crystal & space group & system & method & volume [Å³/atom] \\
\hline
Pd3Ni3GeSi2 & P-6 & at 16 GPa & DFT-PBEsol & 11.8 \\